Crystal & Space group & Functional & Plasma energy of the free electrons [eV] \\
\hline
RbSn2Sb2 & R-3m & r²SCAN+rVV10, from the optical spectrum & 2.26 \\
Ba₄SI₃ & P2/c & r²SCAN+rVV10, from the optical spectrum & 2.54 \\
ordered RhIn₀.₂Al₀.₈ & P4/mmm & r²SCAN, from the optical spectrum & 4.63 \\
Zr₂₃S₃₂ & P1 & r²SCAN, from the optical spectrum & 2.03 \\